When the gas-phase dissociative ionization e⁻ + GeCl3(acac) → GeCl2(acac)⁺ + Cl + 2 e⁻ (acac: acetylacetonato) is calculated with r²SCAN-D4//ωB97X-D3(BJ) (remark: not checked against measurements), the thermochemical threshold energy at 0 K is 9.40 eV.
We ran CCSD(T)//ωB97X-D3(BJ) on the gas-phase dissociative ionization e⁻ + Ge(vinyl)2 → Ge(vinyl) + C2H3⁺ + 2 e⁻ (remark: not checked against measurements) and found that its thermochemical threshold energy at 0 K is 11.87 eV.
When the gas-phase dissociative electron attachment e⁻ + RhCp2 → RhCp⁻ + Cp is calculated with ωB97M-V//ωB97X-D3(BJ) (remark: not checked against measurements), the thermochemical threshold energy at 0 K is 3.17 eV.
We ran B2GP-PLYP-D3(BJ)//ωB97X-D3(BJ) on the gas-phase dissociative electron attachment e⁻ + AlMe(acac) → Al(acac)⁻ + CH3 (acac: acetylacetonato) (remark: not checked against measurements) and found that its thermochemical threshold energy at 0 K is 1.31 eV.
When the gas-phase ion-pair formation e⁻ + ZnMe(O2CH) → Zn(O2CH)⁻ (rearranged) + CH3⁺ + e⁻ is calculated with PBE0-D3(BJ)//ωB97X-D3(BJ) (remark: not checked against measurements), the thermochemical threshold energy at 0 K is 11.12 eV.
When the gas-phase dissociative ionization e⁻ + Li(dmae) → Li⁺ + dmae + 2 e⁻ (dmae: 2-dimethylaminoethoxo) is calculated with ωB97M-V//ωB97X-D3(BJ) (remark: not checked against measurements), the thermochemical threshold energy at 0 K is 9.61 eV.
We ran ωB97M-V//ωB97X-D3(BJ) on the gas-phase dissociative ionization e⁻ + MoOCl(OtBu) → MoO(OtBu) + Cl⁺ + 2 e⁻ (remark: not checked against measurements) and found that its thermochemical threshold energy at 0 K is 17.36 eV.
We ran PBE0-D3(BJ)//ωB97X-D3(BJ) on the gas-phase ion-pair formation e⁻ + TeBr(NH2) → Te(NH2)⁺ + Br⁻ + e⁻ (remark: not checked against measurements; a ground state's spin is unsure) and found that its thermochemical threshold energy at 0 K is 7.18 eV.